Computed values

Q: What does hybrid DFT (HSE06) give for N replacing O near the interface of an amorphous Al2O3 layer on amorphous In3GaZn2O8 (d = 0.2 Å from interface 1 into a-Al2O3, local coordination 3 × Al) (remark: one site in one model; this method missed its lab check)?
A: The one third of the trace of the 14N hyperfine tensor A, atom with the most spin, charge state 0 is 19.7 MHz.

Q: What does hybrid DFT (HSE06) give for a •N≡Ga3 dangling bond with the N replaced by O, near the interface of Si3N4 on polar-face GaN (1.1 Å deep in GaN, interface 2, N-face (000-1) GaN/Si3N4) (remark: one site in one model; this method missed its lab check)?
A: The one third of the trace of the 14N hyperfine tensor A, atom with the most spin, charge state +1 is 35.9 MHz.

Q: What does hybrid DFT (HSE06) give for N replacing O near the interface of an amorphous HfO2 layer on amorphous InGa3Zn2O8 (d = 0.6 Å from interface 1 into a-InGa3Zn2O8, first shell 1 Ga / 1 Hf / 1 Zn) (remark: one site in one model; this method missed its lab check)?
A: The one third of the trace of the 14N hyperfine tensor A, atom with the most spin, charge state +2 is 33.6 MHz.

Task: estimate the HSE06+D3(BJ) result for an S vacancy with added NH near the interface of amorphous HfO2 on monolayer WS2 (1.5 Å into the monolayer WS2 from interface 1) (remark: one site in one model; the passivant doesn't stay bonded at the defect; this method missed its lab check).
Answer: one third of the trace of the 14N hyperfine tensor A, atom with the most spin, charge state +1 23.8 MHz

Q: What does hybrid DFT (HSE06) give for N substituting for O, with H added, near the a-Al2O3/a-InGaZnO4 interface (depth in a-InGaZnO4 = 6.5 Å, relative to interface 1) (remark: one site in one model; the passivant doesn't stay bonded at the defect; this method missed its lab check)?
A: The one third of the trace of the 14N hyperfine tensor A, atom with the most spin, charge state +3 is 32.7 MHz.

Task: estimate the hybrid DFT (HSE06) result for N substituting for O near the interface of Al2O3 on Al0.25Ga0.75N(0001) (depth 4.7 Å in a-Al2O3 from interface 1 with the Ga face (0001) of Al0.25Ga0.75N, site with 3 Al neighbours) (remark: one site in one model; this method missed its lab check).
Answer: one third of the trace of the 14N hyperfine tensor A, atom with the most spin, charge state +2 26.3 MHz